* TiO₂(101) [P4₂/mnm] covered by La₂Si₂O₇(001): r2SCAN+rVV10 with HSE06 band edges band offset VBM(La₂Si₂O₇) − VBM(TiO₂) -0.83 eV, band offset CBM(La₂Si₂O₇) − CBM(TiO₂) 2.75 eV